First-principles data

crystal; space group; method; result
Pb2GeBr6; P-31m, trigonal; vdW-DF2; "C33 17.48 GPa; C44 5.64 GPa; ν (Hill average) 0.305"
ZrTiNb2N4; P3m1, trigonal; GGA-PBEsol; "C33 603.4 GPa; C44 123.0 GPa; ν (Hill average) 0.276; longitudinal sound velocity vl (polycrystalline) 8.303 km s⁻¹; transverse acoustic velocity vT in polycrystalline form 4.621 km s⁻¹; Debye characteristic temperature from elastic data 700.1 K"
Y5InAl4; P4/mmm; GGA-PBEsol; "C33 78.84 GPa; C44 65.23 GPa; ν (Hill average) 0.293"
KCdBiCl6; P312, trigonal; GGA-PBEsol; "C33 12.38 GPa; C44 6.02 GPa; ν (Hill average) 0.327; longitudinal sound velocity vl (polycrystalline) 2.534 km s⁻¹; transverse acoustic velocity vT in polycrystalline form 1.286 km s⁻¹; Debye characteristic temperature from elastic data 136.5 K"
Ti3Cu4Si2; P-62m, hexagonal; GGA-PBEsol; "C33 237.3 GPa; C44 115.5 GPa; ν (Hill average) 0.272; longitudinal sound velocity vl (polycrystalline) 6.667 km s⁻¹; transverse acoustic velocity vT in polycrystalline form 3.729 km s⁻¹; Debye characteristic temperature from elastic data 521.6 K"
BaSrRhGe; R3m, rhombohedral; GGA-PBEsol; "C33 26.76 GPa; C44 2.08 GPa; ν (Hill average) 0.354"
V2Ir3Zn; P4/mmm, tetragonal; GGA-PBEsol; "C33 342.6 GPa; C44 146.1 GPa; ν (Hill average) 0.304; longitudinal sound velocity vl (polycrystalline) 5.258 km s⁻¹; transverse acoustic velocity vT in polycrystalline form 2.788 km s⁻¹; Debye characteristic temperature from elastic data 389.6 K"
TaWMo4Al2; R-3m; GGA-PBEsol; "C33 380.3 GPa; C44 58.13 GPa; ν (Hill average) 0.363; longitudinal sound velocity vl (polycrystalline) 5.410 km s⁻¹; transverse acoustic velocity vT in polycrystalline form 2.506 km s⁻¹; Debye characteristic temperature from elastic data 337.6 K"
AlSiS3; P-31m, trigonal; r²SCAN; "C33 107.5 GPa; C44 40.04 GPa; ν (Hill average) 0.233; longitudinal sound velocity vl (polycrystalline) 7.316 km s⁻¹; transverse acoustic velocity vT in polycrystalline form 4.316 km s⁻¹; Debye characteristic temperature from elastic data 531.0 K"
LiAgAl2Se4; I-4, tetragonal; vdW-DF-cx; "C33 56.39 GPa; C44 22.10 GPa; ν (Hill average) 0.352; longitudinal sound velocity vl (polycrystalline) 4.032 km s⁻¹; transverse acoustic velocity vT in polycrystalline form 1.925 km s⁻¹; Debye characteristic temperature from elastic data 222.9 K"
Ti4AgC3; P63/mmc; HSE; "C33 303.3 GPa; C44 48.97 GPa; ν (Hill average) 0.268"
Mg3Rh2Cu; P4/mmm; GGA-PBEsol; "C33 168.9 GPa; C44 64.84 GPa; ν (Hill average) 0.290; longitudinal sound velocity vl (polycrystalline) 5.263 km s⁻¹; transverse acoustic velocity vT in polycrystalline form 2.860 km s⁻¹; Debye characteristic temperature from elastic data 387.2 K"
LaRuFeP2; I-4m2, tetragonal; GGA-PBEsol; "C33 119.2 GPa; C44 76.37 GPa; ν (Hill average) 0.253; longitudinal sound velocity vl (polycrystalline) 5.612 km s⁻¹; transverse acoustic velocity vT in polycrystalline form 3.228 km s⁻¹; Debye characteristic temperature from elastic data 421.3 K"
ScSiSe3; R-3, rhombohedral; rVV10; "C33 37.58 GPa; C44 9.10 GPa; ν (Hill average) 0.259"
Co2AuCu3Sn6; P312, trigonal; GGA-PBEsol; "C33 189.1 GPa; C44 62.08 GPa; ν (Hill average) 0.325; longitudinal sound velocity vl (polycrystalline) 4.230 km s⁻¹; transverse acoustic velocity vT in polycrystalline form 2.154 km s⁻¹; Debye characteristic temperature from elastic data 272.9 K"